First-principles data

rhombohedral GeTe(11-20)/orthorhombic PdSe₂(001) heterojunction by r2SCAN+rVV10 with HSE06 band edges (remark: this method missed its lab check) -> valence band offset E_v(GeTe) − E_v(PdSe₂) 0.33 eV, conduction band offset E_c(GeTe) − E_c(PdSe₂) 0.33 eV
tetragonal AlInAs₂(001) [zincblende (100)]/tetragonal MgSiAs₂(001) heterojunction, lattice match 2 by DFT-HSE06 (remark: not checked against measurements) -> valence band offset E_v(AlInAs₂) − E_v(MgSiAs₂) 0.14 eV
tetragonal Bi₂OS₂(001)/orthorhombic AlInN₂(100) [wurtzite (11-20)] heterojunction by r2SCAN+rVV10 with HSE06 band edges -> valence band offset E_v(Bi₂OS₂) − E_v(AlInN₂) 1.09 eV, conduction band offset E_c(Bi₂OS₂) − E_c(AlInN₂) -0.76 eV
orthorhombic Cd₂GeAs₄(001)/ferroelectric orthorhombic HfO₂(100) heterojunction by r2SCAN+rVV10 with HSE06 band edges -> valence band offset E_v(Cd₂GeAs₄) − E_v(HfO₂) 3.55 eV, conduction band offset E_c(Cd₂GeAs₄) − E_c(HfO₂) -1.76 eV
rhombohedral GeTe(11-20)/chalcopyrite MgGeAs₂(001) heterojunction by r2SCAN+rVV10 with HSE06 band edges (remark: this method missed its lab check) -> valence band offset E_v(GeTe) − E_v(MgGeAs₂) 0.69 eV, conduction band offset E_c(GeTe) − E_c(MgGeAs₂) -0.23 eV
cubic ZnGa₂O₄(100)/tetragonal Zn₃P₂(001) heterojunction by r2SCAN+rVV10 with HSE06 band edges (remark: this method missed its lab check) -> valence band offset E_v(ZnGa₂O₄) − E_v(Zn₃P₂) -4.44 eV, conduction band offset E_c(ZnGa₂O₄) − E_c(Zn₃P₂) -1.20 eV
cubic InAs(100)/tetragonal ZnSnAs₂(100) heterojunction, lattice match 3 by r2SCAN+rVV10 with HSE06 band edges (remark: not checked against measurements) -> valence band offset E_v(InAs) − E_v(ZnSnAs₂) -0.11 eV, conduction band offset E_c(InAs) − E_c(ZnSnAs₂) -0.46 eV
monoclinic Al₂O₃(100)/tetragonal Bi₂OS₂(001) heterojunction by r2SCAN+rVV10 with HSE06 band edges -> valence band offset E_v(Al₂O₃) − E_v(Bi₂OS₂) -2.45 eV, conduction band offset E_c(Al₂O₃) − E_c(Bi₂OS₂) 3.53 eV
monoclinic Y₂MoO₆(100)/rhombohedral LaAlO₃(01-12) heterojunction by r2SCAN+rVV10 with HSE06 band edges (remark: this method missed its lab check) -> valence band offset E_v(Y₂MoO₆) − E_v(LaAlO₃) -0.05 eV
tetragonal CdAs₂(100)/cubic ZnSe(111)A heterojunction by r2SCAN+rVV10 with HSE06 band edges -> valence band offset E_v(CdAs₂) − E_v(ZnSe) 1.03 eV, conduction band offset E_c(CdAs₂) − E_c(ZnSe) -0.40 eV
cubic PtP₂(100)/orthorhombic PdSe₂(001) heterojunction by r2SCAN+rVV10 with HSE06 band edges -> valence band offset E_v(PtP₂) − E_v(PdSe₂) -0.57 eV, conduction band offset E_c(PtP₂) − E_c(PdSe₂) 0.56 eV
tetragonal Bi₂OS₂(001)/monoclinic InGa₃N₄(010) [wurtzite (11-20)] heterojunction by r2SCAN+rVV10 with HSE06 band edges -> valence band offset E_v(Bi₂OS₂) − E_v(InGa₃N₄) 0.71 eV, conduction band offset E_c(Bi₂OS₂) − E_c(InGa₃N₄) -0.81 eV
tetragonal ZnGeP₂(101)/tetragonal CuAlS₂(101) heterojunction, lattice match 2 by r2SCAN+rVV10 (remark: this method missed its lab check) -> valence band offset E_v(ZnGeP₂) − E_v(CuAlS₂) 0.30 eV, conduction band offset E_c(ZnGeP₂) − E_c(CuAlS₂) -0.54 eV
tetragonal InGaP₂(001) [zincblende (100)]/cubic GaP(100) heterojunction, lattice match 2 by DFT-HSE06 (remark: not checked against measurements) -> valence band offset E_v(InGaP₂) − E_v(GaP) 0.12 eV
skutterudite IrSb₃(110)/trigonal CaZn₂P₂(10-11) heterojunction by r2SCAN+rVV10 with HSE06 band edges -> valence band offset E_v(IrSb₃) − E_v(CaZn₂P₂) 0.26 eV, conduction band offset E_c(IrSb₃) − E_c(CaZn₂P₂) -0.54 eV
rhombohedral Ba₂NF(10-14)/cubic MgAl₂O₄(100) heterojunction by r2SCAN+rVV10 with HSE06 band edges (remark: this method missed its lab check) -> valence band offset E_v(Ba₂NF) − E_v(MgAl₂O₄) 3.34 eV, conduction band offset E_c(Ba₂NF) − E_c(MgAl₂O₄) -2.09 eV
cubic InP(100)/tetragonal ZnSnAs₂(100) heterojunction, lattice match 2 by r2SCAN+rVV10 with HSE06 band edges (remark: not checked against measurements) -> valence band offset E_v(InP) − E_v(ZnSnAs₂) -0.53 eV, conduction band offset E_c(InP) − E_c(ZnSnAs₂) 0.20 eV
tetragonal BiOI(001)/spinel ZnRh₂O₄(100) heterojunction by r2SCAN+rVV10 with HSE06 band edges (remark: this method missed its lab check) -> valence band offset E_v(BiOI) − E_v(ZnRh₂O₄) -1.37 eV, conduction band offset E_c(BiOI) − E_c(ZnRh₂O₄) -2.40 eV
I-42d ZnSnSb2(100) on F-43m GaSb(100), fit 2 by r2SCAN+rVV10 with dielectric-dependent hybrid r2SCAN band edges (remark: not checked against measurements) -> valence band offset E_v(ZnSnSb₂) − E_v(GaSb) 0.07 eV, conduction band offset E_c(ZnSnSb₂) − E_c(GaSb) -0.18 eV
rhombohedral Bi₂Te₂Se(0001)/α-Li₃N(10-10) heterojunction by r2SCAN+rVV10 with HSE06 band edges (remark: this method missed its lab check) -> valence band offset E_v(Bi₂Te₂Se) − E_v(Li₃N) -0.33 eV, conduction band offset E_c(Bi₂Te₂Se) − E_c(Li₃N) -2.09 eV
rhombohedral GeTe(11-20)/orthorhombic MgTe₂O₅(001) heterojunction by r2SCAN+rVV10 with HSE06 band edges (remark: this method missed its lab check) -> valence band offset E_v(GeTe) − E_v(MgTe₂O₅) 0.65 eV
hexagonal CaIn₂P₂(0001)/cubic Ge(111) heterojunction by r2SCAN+rVV10 with HSE06 band edges (remark: this method missed its lab check) -> valence band offset E_v(CaIn₂P₂) − E_v(Ge) -0.26 eV, conduction band offset E_c(CaIn₂P₂) − E_c(Ge) 0.21 eV
I-42d CdSnP2(101) on I-42d AgAlSe2(101) by r2SCAN+rVV10 with HSE06 band edges (remark: this method missed its lab check) -> valence band offset E_v(CdSnP₂) − E_v(AgAlSe₂) 0.39 eV, conduction band offset E_c(CdSnP₂) − E_c(AgAlSe₂) -0.73 eV
tetragonal YPO₄(100)/rhombohedral Ge₄As₂Te₇(0001) heterojunction by r2SCAN+rVV10 with HSE06 band edges -> valence band offset E_v(YPO₄) − E_v(Ge₄As₂Te₇) -4.16 eV, conduction band offset E_c(YPO₄) − E_c(Ge₄As₂Te₇) 3.59 eV
cubic GaAs(100)/tetragonal ZnSnAs₂(100) heterojunction, lattice match 3 by DFT-HSE06 (remark: not checked against measurements) -> valence band offset E_v(GaAs) − E_v(ZnSnAs₂) -0.15 eV, conduction band offset E_c(GaAs) − E_c(ZnSnAs₂) 0.53 eV
tetragonal SnO(001)/cubic PbTe(110) heterojunction by r2SCAN+rVV10 with HSE06 band edges (remark: this method missed its lab check) -> valence band offset E_v(SnO) − E_v(PbTe) 0.22 eV, conduction band offset E_c(SnO) − E_c(PbTe) 0.25 eV
CaFe2O4-type SrY₂O₄(100)/rhombohedral CrGeTe₃(0001) heterojunction by r2SCAN+rVV10 with HSE06 band edges -> valence band offset E_v(SrY₂O₄) − E_v(CrGeTe₃) -0.50 eV, conduction band offset E_c(SrY₂O₄) − E_c(CrGeTe₃) 4.25 eV
cubic PbS(100)/cubic GaAs(110) heterojunction by r2SCAN+rVV10 with HSE06 band edges (remark: this method missed its lab check) -> valence band offset E_v(PbS) − E_v(GaAs) 0.03 eV, conduction band offset E_c(PbS) − E_c(GaAs) -0.97 eV
P63/m LaBr3(10-11) on Fd-3m Ge(100) by r2SCAN+rVV10 with HSE06 band edges (remark: this method missed its lab check) -> valence band offset E_v(LaBr₃) − E_v(Ge) -3.23 eV, conduction band offset E_c(LaBr₃) − E_c(Ge) 0.51 eV
4H SiC(0001)A/orthorhombic CaH₂(001) heterojunction by r2SCAN+rVV10 with HSE06 band edges -> valence band offset E_v(SiC) − E_v(CaH₂) 0.95 eV, conduction band offset E_c(SiC) − E_c(CaH₂) 0.03 eV
tetragonal Ba₄Sb₂O(101)/trigonal CaMg₂Bi₂(0001) heterojunction by r2SCAN+rVV10 with HSE06 band edges (remark: this method missed its lab check) -> valence band offset E_v(Ba₄Sb₂O) − E_v(CaMg₂Bi₂) -0.70 eV
Fm-3m CeO2(111) on R-3m Bi2Te3(0001) by r2SCAN+rVV10 with HSE06 band edges -> valence band offset E_v(CeO₂) − E_v(Bi₂Te₃) -1.98 eV, conduction band offset E_c(CeO₂) − E_c(Bi₂Te₃) 1.41 eV